We ran HSE06 hybrid DFT on a lead-on-aluminum substitution (Pb_Al) in InAl3P4 (P-43m) (atomically ordered alloy) and found that its nearest-neighbour distance dNN of Pb (neighbour: P), charge +1 is 2.56 Å, its off-center displacement of Pb (charge state +1) is 0.00 Å, its nearest-neighbour distance dNN of Pb (neighbour: P), charge 0 is 2.67 Å, its off-center displacement of Pb (charge state 0) is 0.00 Å, its nearest-neighbour distance dNN of Pb (neighbour: P), charge -1 is 2.74 Å and its off-center displacement of Pb (charge state -1) is 0.16 Å.